{"compound": "PtPdSn4", "space_group": "P4/mmm, No. 123", "system": "Au_Pt, site fraction 1/4", "method": "PET-OMat-S (machine-learned potential)", "ΔE_sub [eV]": 1.04}
{"compound": "Sc2Pt4AlGe", "space_group": "Amm2, No. 38", "method": "MACE-MPA-0 (machine-learned potential)", "frequency of the lowest Γ-point optical mode (negative values denote imaginary frequencies) [cm⁻¹]": 64.62}
{"compound": "Mo3S5Se", "space_group": "P3m1, No. 156", "system": "Bi_Mo (site 2 of 3), site fraction 1/12", "method": "rVV10", "remark": "doubtful", "total spin moment ms of the cell [Bohr magnetons]": 0.199, "largest local magnetic moment (spin contribution) [Bohr magnetons]": 0.042}
{"compound": "MgY3Ag4", "space_group": "P4/mmm, No. 123", "system": "Va_Y⁰ (site 1 of 3), 32-atom cell, chemical potentials of the pure elements", "method": "PET-OMat-S (machine-learned potential)", "formation energy E_f [eV]": 1.58}
{"compound": "In2Ga4Te3S3", "space_group": "Cm, No. 8", "method": "r²SCAN+D3(BJ)", "E_f [eV atom⁻¹]": -0.55}
{"compound": "Ti2CrCo", "space_group": "Fm-3m, No. 225", "system": "Ti_Co⁰, 32 atoms per supercell", "method": "DFT (PBEsol)", "remark": "doubtful: the average over energy may be far from the value at the Fermi level itself, and can even change the other way", "density of states N(E) averaged over approximately EF ± 0.4 eV [states/eV per atom]": 1.083}
{"compound": "RuPb2", "space_group": "I4/mcm, No. 140", "method": "hybrid DFT (HSE06)", "elastic stiffness c33 [GPa]": 166.5, "elastic stiffness c44 [GPa]": 36.28, "maximum zone-centre phonon frequency ω_max of the modelled cell [cm⁻¹]": 186.8, "ν (Hill average)": 0.309, "longitudinal wave velocity of the polycrystalline aggregate [km s⁻¹]": 3.514, "vt (polycrystal) [km s⁻¹]": 1.846}
{"compound": "Al2SiS", "space_group": "I-42d", "system": "(110) surface, 15.7 Å film", "method": "hybrid DFT (HSE06)", "average nearest-neighbor distance [Å]": 2.385, "vertical distance between the film's topmost and bottommost nuclei [Å]": 14.55, "shortest nearest-neighbor distance [Å]": 2.312}
{"compound": "Cd3ZnS2Se2", "space_group": "Cmm2, No. 35", "system": "Zn_Cd⁰ (site 1 of 2), 32 atoms per supercell", "method": "DFT (r2SCAN)", "mean radial displacement of the defect's first coordination shell (positive outward) [Å]": -0.163, "greatest distance moved by any host atom [Å]": 0.169}
{"compound": "Ba2Mg2PbGe", "space_group": "Imma", "method": "rSCAN", "computed band-gap energy [eV]": 0.00}
{"compound": "HfWSi", "space_group": "Pnma", "system": "neutral W vacancy, 24-atom cell, from the pure elements", "method": "hybrid DFT (HSE06)", "remark": "doubtful: it includes the strain energy of another functional's geometry", "formation energy E_f [eV]": 2.40}
{"compound": "gray tin (Sn)", "system": "Se_Sn, site fraction 1/32", "method": "DFT (LDA)", "remark": "doubtful: the average over energy may be far from the value at the Fermi level itself, and can even change the other way", "density of states N(E) averaged over approximately EF ± 0.4 eV [states/eV per atom]": 0.204}